Formula; Space group; Functional; Result
K3Tb2TmSe6; C2/m, #12; r2SCAN+rVV10; "electron DOS effective mass 1.4 m_0; effective density of states for electrons at T = 300 K 4e+19 cm⁻³; gap to the next-higher conduction band 0.39 eV; hole effective mass 0.69 m_0; m_dh* 1.3 m_0; VB effective density of states at 300 K 3.9e+19 cm⁻³"
ZrBr2Cl6; C2/c; r2SCAN+rVV10; "electron DOS effective mass 7.5 m_0; effective density of states for electrons at T = 300 K 5.1e+20 cm⁻³; gap to the next-higher conduction band 0.00 eV; hole effective mass 4.7 m_0; m_dh* 4.7 m_0; VB effective density of states at 300 K 2.5e+20 cm⁻³"
ZnFeTi(PO4)3; R3c, #161; r2SCAN+U; "electron DOS effective mass 15 m_0; effective density of states for electrons at T = 300 K 1.5e+21 cm⁻³; spacing of the two lowest conduction bands in the spin channel of the CBM 0.06 eV; hole effective mass 3.0 m_0; m_dh* 3.3 m_0; VB effective density of states at 300 K 1.5e+20 cm⁻³"
V(BF4)F; C2/c, #15; r2SCAN+U; "electron DOS effective mass 1.9 m_0; effective density of states for electrons at T = 300 K 6.5e+19 cm⁻³; spacing of the two lowest conduction bands in the spin channel of the CBM 0.18 eV; m_dh* 43 m_0; VB effective density of states at 300 K 7e+21 cm⁻³; energy separation to the next valence band of the same spin 0.02 eV"